PbSi2CGe2 [P3m1, No. 156] (+1.6% biaxial strain in the (0001) plane) was studied in r2SCAN+rVV10, where its electronic density of states near the Fermi level (within about 0.2 eV) equals 0.218 states/eV per atom, its strain energy per atom equals 5.101 meV atom⁻¹ and its average in-plane stress (σ_xx + σ_yy)/2 (tensile > 0) equals 2.870 GPa.
Within rSCAN, a two-dimensional (2D) nanosheet of BiSbSeTe2 (+1% biaxial strain in its plane) is found to have an average electron effective mass of 0.11 mₑ.
Within PBE, ordered Zn0.5Cd0.5Se0.25Te0.75 [R3m, No. 160] (remark: without LO-TO splitting) is found to have an ω_max(Γ) of 204 cm^-1.
WSeTe [P-6m2, No. 187] (-0.5% biaxial strain in the (0001) plane) was studied in rev-vdW-DF2, where its strain energy per atom equals 0.725 meV atom⁻¹ and its average in-plane stress (σ_xx + σ_yy)/2 (tensile > 0) equals -0.965 GPa.
Within PBE, Ti2Co3Al3 [P-4m2, No. 115] (+1.5% biaxial strain in the (001) plane, other dimensions held) is found to have an electronic density of states near the Fermi level (within about 0.2 eV) of 1.024 states/eV per atom, a strain energy per atom of 5.558 meV atom⁻¹ and an average in-plane stress (σ_xx + σ_yy)/2 (tensile > 0) of 4.580 GPa.
ordered InP0.25As0.5Sb0.25 [I-42m, No. 121] was studied in PBE, where its compression modulus equals 47 GPa.
ordered W0.5Mo0.5S0.25Se1.75 [P3m1, No. 156] (-1% biaxial strain in the (0001) plane) was studied in GLLB-SC, where its calculated E_g^dir equals 1.652 eV.
Within r2SCAN+D3(BJ), MoSTe [R3m, No. 160] (remark: without LO-TO splitting) is found to have an ω_max(Γ) of 419 cm^-1.